Simulation summary

Hf2ZrB6 [#191]
functional: the RPA on formation and cohesion (on r²SCAN's orbitals)
cohesive energy E_coh from ACFDT-RPA: 6.84 eV atom⁻¹